PBEsol+DMFT at 600 K, paramagnetic run on pyrochlore Lu2V2O7 in Fd-3m, #227 finished: maximum instantaneous local moment along a single axis (DMFT) = 1.52 μB, maximum single-axis long-lived local moment of the paramagnetic phase from DMFT = 0.99 μB, DMFT band gap in the paramagnetic phase = 0.74 eV
DFT (r2SCAN) run on AlSiCN in Pca21 finished: mass per unit volume = 3.24 g cm⁻³, signed distance to the hull of all other phases (positive above) = 59 meV atom⁻¹, cohesive energy of the solid = 6.07 eV per atom
DFT (r2SCAN) run on GdCoC in P4_2/mmc, #131 (remark: not an altermagnet) finished: spin polarisation of the current along its most favourable direction = 0.00 %, maximum altermagnetic spin splitting = 0.00 eV, average altermagnetic (AM) splitting of opposite-spin bands = 0.000 eV
r2SCAN+U run on Li4Mo3O8 in C2, #5 finished: net magnetization = 0.00 Bohr magnetons per atom
hybrid DFT (HSE06) run on Mg2SiSe4 in Pnma finished: computed direct gap Eg^dir = 3.07 eV
DFT (r2SCAN) run on Ho6Mn23 in Fm-3m, #225 finished: mass per unit volume = 7.32 g cm⁻³, signed distance to the hull of all other phases (positive above) = -35 meV atom⁻¹, total density of states (TDOS) at EF = 0.42 per eV per atom
r2SCAN+rVV10 run on YPd2In in Fm-3m finished: net magnetization = 0.00 Bohr magnetons per atom
DFT (r2SCAN) run on Ba7Hf(BO3)6 in R-3 finished: mean atomic volume = 15.1 Å^3/atom
derived from ABINIT (r2SCAN) and from the RPA on formation and cohesion (on r2SCAN's orbitals) run on V4Al2CN in P-3m1, #164 finished: RPA correction to the DFT formation energy = 0.052 eV per atom
DFT (r2SCAN) run on TiCuSi(112) surface in Pnma, #62 finished: workfunction = 4.52 eV
DFT (r2SCAN) run on CaB2C6 in Fmm2 finished: mean atomic volume = 11.4 Å^3/atom
DFT (r2SCAN) run on Ba2ZnWO6 in Fm-3m, #225 finished: elastic shear modulus = 62 GPa, Young's modulus E = 163 GPa